DFT results

HSE predicts that the Li–Sn complex (LiGa–SnGa) in β-gallium sesquioxide [C2/m] (charge 0, spin 1/2, on the Ga site with 6 O at a mean 2.00 Å and the Ga site with 6 O at a mean 2.00 Å, about C1 symmetry, nucleus: Ga with 6 O at 1.93 to 2.05 Å, 2.05 Å from the atom with the most spin) has a ⁶⁹Ga nuclear quadrupole coupling eQV_zz/h of 19.7 MHz, a η of 0.45, a Voronoi atomic spin population ρ of -0.006 electrons, a site-projected net spin of s character (PAW sphere) of -0.003 electrons and a l = 1 component of the spin population in the atom's PAW sphere of -0.006 electrons.
HSE predicts that the B–Mg complex (BGa–MgGa) in wurtzite gallium mononitride [P6_3mc] (charge 0, spin 1/2, about C1 symmetry, nucleus: Ga with 4 N at 1.92 to 1.94 Å, 1.94 Å from the atom with the most spin) has a ⁶⁹Ga nuclear quadrupole coupling eQV_zz/h of 12.6 MHz, a η of 0.19, a Voronoi atomic spin population ρ of -0.003 electrons, a site-projected net spin of s character (PAW sphere) of -0.005 electrons, a l = 1 component of the spin population in the atom's PAW sphere of -0.010 electrons and an integrated d spin density inside the atomic PAW sphere of 0.010 electrons.
HSE gives Ga on Al's site next to a vacancy of Al in alpha-Al2O3 [R-3c] (charge -2, spin 1/2, about C1 symmetry, nucleus: Ga with 6 O at 1.81 to 2.19 Å, part of the defect, 4.13 Å from the atom with the most spin) a ⁶⁹Ga nuclear quadrupole coupling eQV_zz/h of -18.1 MHz, a η of 0.64 and a Voronoi atomic spin population ρ of 0.000 electrons.
r²SCAN on HSE06 geometries predicts that the O vacancy (VO) in monoclinic indium gallium zinc oxide [P2/m] (Ga and Zn ordered in rows, charge +1, spin 1/2, on the O site with 3 In and 1 Zn at a mean 2.12 Å, about Cs symmetry, nucleus: Ga with 5 O at 1.86 to 2.13 Å, 3.59 Å from the atom with the most spin, mean of 2 alike) (remark: this charge is never the stable one) has a ⁶⁹Ga nuclear quadrupole coupling eQV_zz/h of 14.2 MHz and a Voronoi atomic spin population ρ of 0.005 electrons.